DFT results

PBEsol + Boltzmann transport with a constant mean free path run on BaNi2P4 [Immm], relaxed using the r2SCAN functional, a the shortest axis and c the longest (remark: the same calculation in r2SCAN missed its lab check) finished: low-field ordinary Hall constant at 295 K for a field applied along the a direction (positive if hole-like) = 3.01 ×10⁻¹⁰ m³/C, weak-field ordinary Hall coefficient at 295 K with the magnetic field along the b axis = 6.56 ×10⁻¹⁰ m³/C, ordinary Hall coefficient R0 in the low-field limit (T = 295 K, H ∥ c, negative for electrons) = 1.76 ×10⁻¹⁰ m³/C, ordinary Hall effect (OHE) coefficient averaged over orientations at 295 K (weak field, negative for electrons) = 3.78 ×10⁻¹⁰ m³/C
HSE06 + Boltzmann transport with a constant mean free path run on ScPtIn [P-62m], structure optimized with r2SCAN (remark: the same calculation in r2SCAN missed its lab check; so anisotropic that a polycrystal's value can lie far from the mean) finished: low-field ordinary Hall constant at 295 K for a field applied along the a direction (positive if hole-like) = 0.252 ×10⁻¹⁰ m³/C, ordinary Hall coefficient R0 in the low-field limit (T = 295 K, H ∥ c, negative for electrons) = 9.90 ×10⁻¹⁰ m³/C, ordinary Hall effect (OHE) coefficient averaged over orientations at 295 K (weak field, negative for electrons) = 3.47 ×10⁻¹⁰ m³/C
r2SCAN + Boltzmann transport with a constant relaxation time run on antiperovskite Ni3CdN, structure optimized with r2SCAN (remark: this method missed its lab check on Hall coefficients for a constant mean free path; the mean Hall coefficient's sign depends on the scattering that is assumed) finished: ordinary Hall coefficient for ωcτ ≪ 1 at 295 K (RH < 0 for electrons) = -1.15 ×10⁻¹⁰ m³/C
r2SCAN+SOC + Boltzmann transport with a constant relaxation time run on Ca3Pd [Pnma], r2SCAN structure, axes c < a < b (remark: the same calculation in r2SCAN missed its lab check on Hall coefficients for a constant mean free path; the mean Hall coefficient's sign depends on the scattering that is assumed) finished: low-field ordinary Hall constant at 295 K for a field applied along the a direction (positive if hole-like) = -3.11 ×10⁻¹⁰ m³/C, weak-field ordinary Hall coefficient at 295 K with the magnetic field along the b axis = -2.56 ×10⁻¹⁰ m³/C, ordinary Hall coefficient R0 in the low-field limit (T = 295 K, H ∥ c, negative for electrons) = 3.84 ×10⁻¹⁰ m³/C, ordinary Hall effect (OHE) coefficient averaged over orientations at 295 K (weak field, negative for electrons) = -0.609 ×10⁻¹⁰ m³/C
PBEsol + Boltzmann transport with a constant relaxation time run on SrPb [Cmcm], relaxed using the r2SCAN functional, c the shortest axis and b the longest (remark: the same calculation in r2SCAN missed its lab check on Hall coefficients for a constant mean free path; a component's sign depends on the scattering that is assumed; so anisotropic that a polycrystal's value can lie far from the mean) finished: low-field ordinary Hall constant at 295 K for a field applied along the a direction (positive if hole-like) = -14.6 ×10⁻¹⁰ m³/C, weak-field ordinary Hall coefficient at 295 K with the magnetic field along the b axis = 9.10 ×10⁻¹⁰ m³/C, ordinary Hall coefficient R0 in the low-field limit (T = 295 K, H ∥ c, negative for electrons) = -1.00 ×10⁻¹⁰ m³/C, ordinary Hall effect (OHE) coefficient averaged over orientations at 295 K (weak field, negative for electrons) = -2.18 ×10⁻¹⁰ m³/C
RPBE + Boltzmann transport with electron-phonon scattering run on purple plague (AuAl2) [Fm-3m] (remark: the same calculation in r2SCAN missed its lab check on Hall coefficients for a constant mean free path) finished: ordinary Hall coefficient for ωcτ ≪ 1 at 295 K (RH < 0 for electrons) = 1.77 ×10⁻¹⁰ m³/C, μ_Hall (T = 295 K, e-ph scattering only) = 28 cm² V⁻¹ s⁻¹
HSE06 + Boltzmann transport with a constant mean free path run on Mg3Pt2Al [Fd-3m], structure optimized with r2SCAN (remark: the same calculation in r2SCAN missed its lab check) finished: ordinary Hall coefficient for ωcτ ≪ 1 at 295 K (RH < 0 for electrons) = -0.271 ×10⁻¹⁰ m³/C
r2SCAN+SOC + Boltzmann transport with a constant mean free path run on NiHg4 [Im-3m], structure optimized with r2SCAN (remark: the same calculation in r2SCAN missed its lab check) finished: ordinary Hall coefficient for ωcτ ≪ 1 at 295 K (RH < 0 for electrons) = 6.79 ×10⁻¹⁰ m³/C
PBEsol + Boltzmann transport with a constant mean free path run on silver indium selenide (AgInSe2) [R-3m], structure optimized with r2SCAN (remark: the same calculation in r2SCAN missed its lab check; it has a gap, or nearly one, in some functional, so may be no metal; the lattice has imaginary phonons at 295 K in one or more functionals; the mean Hall coefficient's sign depends on the scattering that is assumed) finished: low-field ordinary Hall constant at 295 K for a field applied along the a direction (positive if hole-like) = 10.7 ×10⁻¹⁰ m³/C, ordinary Hall coefficient R0 in the low-field limit (T = 295 K, H ∥ c, negative for electrons) = 11.4 ×10⁻¹⁰ m³/C, ordinary Hall effect (OHE) coefficient averaged over orientations at 295 K (weak field, negative for electrons) = 10.9 ×10⁻¹⁰ m³/C
LAK + Boltzmann transport with a constant mean free path run on Re2C [P63/mmc], structure optimized with r2SCAN (remark: the same calculation in r2SCAN missed its lab check; so anisotropic that a polycrystal's value can lie far from the mean) finished: low-field ordinary Hall constant at 295 K for a field applied along the a direction (positive if hole-like) = 0.730 ×10⁻¹⁰ m³/C, ordinary Hall coefficient R0 in the low-field limit (T = 295 K, H ∥ c, negative for electrons) = -2.19 ×10⁻¹⁰ m³/C, ordinary Hall effect (OHE) coefficient averaged over orientations at 295 K (weak field, negative for electrons) = -0.244 ×10⁻¹⁰ m³/C
r2SCAN + Boltzmann transport with a constant mean free path run on Zr3O [R-3c], structure optimized with r2SCAN (remark: this method missed its lab check; a component's sign depends on the scattering that is assumed; the bands' parts of the mean Hall coefficient nearly cancel, so unequal scattering could change even its sign; so anisotropic that a polycrystal's value can lie far from the mean) finished: low-field ordinary Hall constant at 295 K for a field applied along the a direction (positive if hole-like) = -6.53 ×10⁻¹⁰ m³/C, ordinary Hall coefficient R0 in the low-field limit (T = 295 K, H ∥ c, negative for electrons) = -1.05 ×10⁻¹⁰ m³/C, ordinary Hall effect (OHE) coefficient averaged over orientations at 295 K (weak field, negative for electrons) = -4.70 ×10⁻¹⁰ m³/C
r2SCAN+SOC + Boltzmann transport with a constant mean free path run on CaGaN [P4/nmm], structure optimized with r2SCAN (remark: the same calculation in r2SCAN missed its lab check; so anisotropic that a polycrystal's value can lie far from the mean) finished: low-field ordinary Hall constant at 295 K for a field applied along the a direction (positive if hole-like) = -8.67 ×10⁻¹⁰ m³/C, ordinary Hall coefficient R0 in the low-field limit (T = 295 K, H ∥ c, negative for electrons) = -1.38 ×10⁻¹⁰ m³/C, ordinary Hall effect (OHE) coefficient averaged over orientations at 295 K (weak field, negative for electrons) = -6.24 ×10⁻¹⁰ m³/C